Calculations on a tungsten atom occupying an iridium lattice site (W_{Ir}) in A15 IrV3 (site fraction 1/8) with DFT (PBEsol) yield a density of states within about 0.4 eV of the Fermi energy of 0.789 states/eV per atom. With DFT (r2SCAN), we obtain for a neutral selenium-on-sulfur antisite defect (Se_{S}) (site 4 of 4) in rhombohedral Cd2SSe (R3m) (48-site supercell) a mean outward relaxation of the nearest neighbours around the defect of 0.085 Å and a maximum atomic displacement in the host lattice of 0.087 Å. Calculations on trigonal Na2KCsTe2 (P-3m1) with MACE-MPA-0 (machine-learned potential) yield an incompressibility of 14 GPa. With hybrid DFT (HSE06), we obtain for As substituting for Sn in Sr2SnO4 (P42/ncm) (1 in 4) (remark: doubtful) a total spin magnetic moment of the cell of 0.500 Bohr magnetons and a maximum spin magnetic moment on a single atom of 0.125 Bohr magnetons. Calculations on a two-dimensional structure of trigonal Li2TeCl6 (P-31m) (2 ML) with HSE06+D3 yield an electron affinity χ of 4.02 eV. Calculations on rhombohedral Ge2BiGaTe5 (R3m) with DFT (r2SCAN) (remark: doubtful: it includes the strain energy of another functional's geometry) yield an E_form of -0.12 eV atom⁻¹. Calculations on a chromium atom occupying an aluminum lattice site (Cr_{Al}) in γ-AlTi (site fraction 1/16) with DFT (r2SCAN) yield a ΔE_sub of 1.50 eV. With PET-OMat-S (machine-learned potential), we obtain for a neutral In vacancy in InN (I4/mmm) (under -2.4% of biaxial strain in the (001) plane, 32-atom cell, In-rich) a ΔEf of 2.96 eV.